r2SCAN+rVV10 predicts that ordered Mg₀.₂₅Cd₀.₅Zn₀.₂₅Se (I-4, No. 82) has an electron effective mass m_n* (density of states) of 0.14 m₀, a N_C (300 K) of 1.4e+18 cm^-3, an E_CB2 − E_CB1 of 1.64 eV, a m_h of 0.86 m₀, a density-of-states mass m_d* for holes of 1.9 m₀ and an effective density of states at the valence band edge at room temperature of 6.5e+19 cm^-3.
r2SCAN gives Th(SO₄)(TeO₃) (P2₁/c, No. 14) an electron effective mass m_n* (density of states) of 5.3 m₀, a N_C (300 K) of 3e+20 cm^-3, an E_CB2 − E_CB1 of 0.00 eV, a m_h of 4.8 m₀, a density-of-states mass m_d* for holes of 5.5 m₀ and an effective density of states at the valence band edge at room temperature of 3.3e+20 cm^-3.
r2SCAN+rVV10 gives Ca₄AsTe₂Br (P2/m, No. 10) an electron effective mass m_n* (density of states) of 0.53 m₀, a N_C (300 K) of 9.6e+18 cm^-3, an E_CB2 − E_CB1 of 0.01 eV, a m_h of 0.58 m₀, a density-of-states mass m_d* for holes of 0.82 m₀ and an effective density of states at the valence band edge at room temperature of 1.9e+19 cm^-3.
r2SCAN+rVV10 predicts that CsLaBeSe3 (Cmcm) has an electron effective mass m_n* (density of states) of 0.83 m₀, a N_C (300 K) of 1.9e+19 cm^-3, an E_CB2 − E_CB1 of 0.18 eV, a m_h of 1.3 m₀, a density-of-states mass m_d* for holes of 3.7 m₀ and an effective density of states at the valence band edge at room temperature of 1.8e+20 cm^-3.
r2SCAN+U predicts that La₃MnGa₅O₁₄ (P321, No. 150) has an electron effective mass m_n* (density of states) of 30 m₀, a N_C (300 K) of 4.1e+21 cm^-3, an energy difference from the first conduction band to the next with the same spin of 0.00 eV, a m_h of 13 m₀, a density-of-states mass m_d* for holes of 11 m₀ and an effective density of states at the valence band edge at room temperature of 9.2e+20 cm^-3.
r2SCAN+rVV10 gives Fr₂AuOH (P2₁/m, No. 11) an electron effective mass m_n* (density of states) of 0.93 m₀, a N_C (300 K) of 2.3e+19 cm^-3, an E_CB2 − E_CB1 of 0.35 eV, a m_h of 1.0 m₀, a density-of-states mass m_d* for holes of 2.0 m₀ and an effective density of states at the valence band edge at room temperature of 7.1e+19 cm^-3.
r2SCAN+rVV10 gives NaCmSe₂ (R-3m, No. 166) an electron effective mass m_n* (density of states) of 1.1 m₀, a N_C (300 K) of 3e+19 cm^-3, an energy difference from the first conduction band to the next with the same spin of 0.03 eV, a m_h of 1.1 m₀, a density-of-states mass m_d* for holes of 2.1 m₀ and an effective density of states at the valence band edge at room temperature of 7.7e+19 cm^-3.
r2SCAN gives Li₄AlSbO₆ (C2, No. 5) an electron effective mass m_n* (density of states) of 0.65 m₀, a N_C (300 K) of 1.3e+19 cm^-3, an E_CB2 − E_CB1 of 2.93 eV, a m_h of 2.3 m₀, a density-of-states mass m_d* for holes of 3.3 m₀ and an effective density of states at the valence band edge at room temperature of 1.5e+20 cm^-3.
r2SCAN gives Mg₄Zn₃Sb₂O₁₂ (C2/c, No. 15) an electron effective mass m_n* (density of states) of 0.32 m₀, a N_C (300 K) of 4.5e+18 cm^-3, an E_CB2 − E_CB1 of 1.31 eV, a m_h of 4.3 m₀, a density-of-states mass m_d* for holes of 13 m₀ and an effective density of states at the valence band edge at room temperature of 1.1e+21 cm^-3.
r2SCAN predicts that Yb₂P₂O₇ (C2/m, No. 12) has an electron effective mass m_n* (density of states) of 0.70 m₀, a N_C (300 K) of 1.5e+19 cm^-3, an E_CB2 − E_CB1 of 1.83 eV and an energy separation between the two highest valence bands of 0.00 eV.
r2SCAN+rVV10 gives C₁₁H₁₄OS (P-1, No. 2) an electron effective mass m_n* (density of states) of 6.8 m₀, a N_C (300 K) of 4.5e+20 cm^-3, an E_CB2 − E_CB1 of 0.01 eV, a m_h of 3.5 m₀, a density-of-states mass m_d* for holes of 4.2 m₀ and an effective density of states at the valence band edge at room temperature of 2.2e+20 cm^-3.
r2SCAN+rVV10 gives In₃SbS₆ (P2₁/m, No. 11) an electron effective mass m_n* (density of states) of 1.4 m₀, a N_C (300 K) of 4.1e+19 cm^-3, an E_CB2 − E_CB1 of 0.00 eV, a m_h of 2.1 m₀, a density-of-states mass m_d* for holes of 3.4 m₀ and an effective density of states at the valence band edge at room temperature of 1.6e+20 cm^-3.
r2SCAN+rVV10 predicts that Sr₆As₂PI₃ (C2/m, No. 12) has an electron effective mass m_n* (density of states) of 1.0 m₀, a N_C (300 K) of 2.7e+19 cm^-3, an E_CB2 − E_CB1 of 0.43 eV, a m_h of 3.4 m₀, a density-of-states mass m_d* for holes of 5.1 m₀ and an effective density of states at the valence band edge at room temperature of 2.9e+20 cm^-3.
r2SCAN predicts that CuAl₂Cr₃S₈ (R3m, No. 160) has an electron effective mass m_n* (density of states) of 1.6 m₀, a N_C (300 K) of 5.3e+19 cm^-3, an energy difference from the first conduction band to the next with the same spin of 0.05 eV, a m_h of 1.9 m₀, a density-of-states mass m_d* for holes of 2.8 m₀ and an effective density of states at the valence band edge at room temperature of 1.2e+20 cm^-3.
r2SCAN gives V₄O₅(AsO₄)₂ (P1, No. 1) an electron effective mass m_n* (density of states) of 6.9 m₀, a N_C (300 K) of 4.6e+20 cm^-3, an energy difference from the first conduction band to the next with the same spin of 0.24 eV, a m_h of 33 m₀, a density-of-states mass m_d* for holes of 13 m₀ and an effective density of states at the valence band edge at room temperature of 1.1e+21 cm^-3.
r2SCAN gives Rb₂KTlF₄ (P2/m, No. 10) an electron effective mass m_n* (density of states) of 0.73 m₀, a N_C (300 K) of 1.6e+19 cm^-3, an E_CB2 − E_CB1 of 0.91 eV, a m_h of 3.4 m₀, a density-of-states mass m_d* for holes of 4.9 m₀ and an effective density of states at the valence band edge at room temperature of 2.7e+20 cm^-3.